Formula  Case  Theory  Remark  q_Bader of the reacting W atom at the transition state [e]  q_Bader of the reacting C atom at the transition state [e]  q_Bader of the reacting H atom at the transition state [e]
clean (110) facet of W  reaction Hf(NMe2)4 → C8H23HfN4* + H* (by C-H scission; Hf(NMe2)4 = tetrakis(dimethylamido)hafnium) at a full inhibitor layer of acetylacetone (enol) (bound by Hacac → C5H7O2* + ½ H2; 2.7 per nm²), 1.48 nm² cell  r2SCAN+rVV10  an unconfirmed saddle  0.18  0.50  -0.31